formula & symmetry & theory & density of states N(E) averaged over approximately E$_{F}$ ± 0.4 eV [states/eV per atom] \\
\hline
Ba$_{4}$Sb$_{3}$As & P1 & rMS-RPBEl & 0.225 \\